{"compound": "tetragonal HfMn₂B₂", "space_group": "I4/mmm", "method": "r²SCAN", "Drude plasma frequency [eV]": 2.35, "r.m.s. Fermi speed [×10⁵ m/s]": 2.20, "resistivity–mean free path product (ρλ) [×10⁻¹⁶ Ω m²]": 21.2, "minimum plasma energy ħω_p [eV]": 2.15, "Drude plasma energy (maximum over directions) [eV]": 2.72, "resistivity × MFP along the best axis [×10⁻¹⁶ Ω m²]": 16.1}
{"compound": "tetragonal Ag₂CuIn", "space_group": "I4̄m2", "method": "r²SCAN", "Drude plasma frequency [eV]": 8.90, "r.m.s. Fermi speed [×10⁵ m/s]": 13.8, "resistivity–mean free path product (ρλ) [×10⁻¹⁶ Ω m²]": 8.66, "minimum plasma energy ħω_p [eV]": 8.83, "Drude plasma energy (maximum over directions) [eV]": 9.05, "resistivity × MFP along the best axis [×10⁻¹⁶ Ω m²]": 8.38}